trigonal Rb3NaBe2F8 [P-3m1, No. 164], Li-on-Be substitution (LiBe), 25% Li doping by r2SCAN meta-GGA => unit cell dimension a 5.757 Å, unit cell dimension c 7.534 Å, average distance from the dopant site to its 4 nearest neighbors 1.812 Å, volume change per atom 1.935 %